BaMn₂Sb₂ [I4/mmm, no. 139], uniaxial [100] strain of +3%, laterally clamped; PBEsol+DMFT (remark: not the ground state); max. long-lived d moment (PM state): 3.601 μB; largest instantaneous d-electron local moment: 3.722 μB
ZrPdSi [P6̄m2, no. 187]; PET-OMAD-S (machine-learned potential); ΔEf: -0.9 eV per atom
Cd₂BiSbO₆ [R3̄, no. 148]; PBEsol; low-frequency dielectric constant: 33
Cu₅Sn [R32, no. 155], using the Cu₅Ge cell parameters; HSE06; electronic DOS in a window of about ±0.2 eV centered on the Fermi energy: 0.200 states/eV per atom